Simulation summary

quadruple perovskite Fe4Cu3YO12 in Im-3, no. 204 by r²SCAN+U → max. phonon frequency 642 cm^-1, maximum ωLO(Γ) 610 cm^-1, average phonon wavenumber 363 cm^-1, Debye temp. (from avg. phonon frequency) 696 K, maximum phonon gap width Δω_max 16 cm^-1, ZPE 67.5 meV/atom
rhombohedral AlSc3O6 in R-3, no. 148 by r²SCAN → max. phonon frequency 762 cm^-1, maximum ωLO(Γ) 762 cm^-1, average phonon wavenumber 407 cm^-1, Debye temp. (from avg. phonon frequency) 781 K, maximum phonon gap width Δω_max 0 cm^-1, ZPE 75.7 meV/atom
orthorhombic Sr2Sb2O7 in Imma, no. 74 by r²SCAN → max. phonon frequency 787 cm^-1, average phonon wavenumber 348 cm^-1, Debye temp. (from avg. phonon frequency) 668 K, maximum phonon gap width Δω_max 35 cm^-1, ZPE 64.8 meV/atom, specific heat cv at 298 K 0.399 kJ/(kg K)
trigonal InAgP2Se6 in P-31c, no. 163 by r²SCAN+rVV10 → max. phonon frequency 458 cm^-1, average phonon wavenumber 172 cm^-1, Debye temp. (from avg. phonon frequency) 330 K, maximum phonon gap width Δω_max 115 cm^-1, ZPE 32.0 meV/atom, specific heat cv at 298 K 0.303 kJ/(kg K)
CaGa2O4 in Pna21 by r²SCAN → max. phonon frequency 792 cm^-1, maximum ωLO(Γ) 792 cm^-1, average phonon wavenumber 360 cm^-1, Debye temp. (from avg. phonon frequency) 690 K, maximum phonon gap width Δω_max 73 cm^-1, ZPE 66.9 meV/atom
orthorhombic MgAg2GeS4 in Pmn2_1, no. 31 by r²SCAN → max. phonon frequency 420 cm^-1, maximum ωLO(Γ) 417 cm^-1, average phonon wavenumber 199 cm^-1, Debye temp. (from avg. phonon frequency) 381 K, maximum phonon gap width Δω_max 24 cm^-1, ZPE 37.0 meV/atom
rhombohedral SmTlTe2 in R-3m, no. 166 by r²SCAN+rVV10 → max. phonon frequency 161 cm^-1, maximum ωLO(Γ) 161 cm^-1, average phonon wavenumber 81 cm^-1, Debye temp. (from avg. phonon frequency) 156 K, maximum phonon gap width Δω_max 0 cm^-1, ZPE 15.1 meV/atom
orthorhombic NiSeO3 in Pnma, no. 62 by r²SCAN+U → max. phonon frequency 795 cm^-1, maximum ωLO(Γ) 795 cm^-1, average phonon wavenumber 361 cm^-1, Debye temp. (from avg. phonon frequency) 693 K, maximum phonon gap width Δω_max 115 cm^-1, ZPE 67.2 meV/atom
rhombohedral Sr6ScGaB6O18 in R-3, no. 148 by r²SCAN → max. phonon frequency 1361 cm^-1, maximum ωLO(Γ) 1347 cm^-1, average phonon wavenumber 479 cm^-1, Debye temp. (from avg. phonon frequency) 919 K, maximum phonon gap width Δω_max 252 cm^-1, ZPE 89.1 meV/atom
trigonal Ga4In2O9 in P-3c1, no. 165 by r²SCAN → max. phonon frequency 681 cm^-1, average phonon wavenumber 362 cm^-1, Debye temp. (from avg. phonon frequency) 694 K, maximum phonon gap width Δω_max 0 cm^-1, ZPE 67.3 meV/atom, specific heat cv at 298 K 0.437 kJ/(kg K)
triclinic V3SnO8 in P1, no. 1 by r²SCAN+U → max. phonon frequency 826 cm^-1, maximum ωLO(Γ) 806 cm^-1, average phonon wavenumber 400 cm^-1, Debye temp. (from avg. phonon frequency) 767 K, maximum phonon gap width Δω_max 0 cm^-1, ZPE 74.4 meV/atom
triclinic ZrHfO4 in P-1, no. 2 by r²SCAN → max. phonon frequency 803 cm^-1, maximum ωLO(Γ) 803 cm^-1, average phonon wavenumber 372 cm^-1, Debye temp. (from avg. phonon frequency) 713 K, maximum phonon gap width Δω_max 0 cm^-1, ZPE 69.1 meV/atom
monoclinic Ba2As2O5 in P2_1/c, no. 14 by r²SCAN → max. phonon frequency 765 cm^-1, maximum ωLO(Γ) 763 cm^-1, average phonon wavenumber 274 cm^-1, Debye temp. (from avg. phonon frequency) 526 K, maximum phonon gap width Δω_max 50 cm^-1, ZPE 51.0 meV/atom
orthorhombic CrAlSe3 in Pnma, no. 62 by r²SCAN → max. phonon frequency 410 cm^-1, average phonon wavenumber 199 cm^-1, Debye temp. (from avg. phonon frequency) 382 K, maximum phonon gap width Δω_max 59 cm^-1, ZPE 37.0 meV/atom, specific heat cv at 298 K 0.360 kJ/(kg K)
hexagonal ZnMg2LaP3 in P6_3/mmc, no. 194 by r²SCAN → max. phonon frequency 423 cm^-1, average phonon wavenumber 209 cm^-1, Debye temp. (from avg. phonon frequency) 402 K, maximum phonon gap width Δω_max 9 cm^-1, ZPE 38.9 meV/atom, specific heat cv at 298 K 0.458 kJ/(kg K)
orthorhombic Al5Co6Fe in Cmmm, no. 65 by r²SCAN → max. phonon frequency 418 cm^-1, average phonon wavenumber 269 cm^-1, Debye temp. (from avg. phonon frequency) 515 K, maximum phonon gap width Δω_max 16 cm^-1, ZPE 49.9 meV/atom, specific heat cv at 298 K 0.475 kJ/(kg K)